DFT results

amorphous In-Ga-Zn oxide (In:Ga:Zn = 1:1:2), In atom (with a share of the trapped electrons; neighbours O at 2.11, 2.14, 2.29 and 2.30 Å; nearest metal Ga at 2.67 Å; 1.62 Å from the defect) at an O vacancy (charge 0; the missing O was bonded to 1 In, 1 Ga and 2 Zn; nearest metals Ga at 1.6 Å, In at 1.6 Å, Zn at 2.7 Å, Zn at 2.9 Å and Ga at 3.1 Å)
functional: DFT-r2SCAN
remark: a learned potential made the glass
increase in s-electron count within the atomic sphere relative to the same atom without the defect: 0.10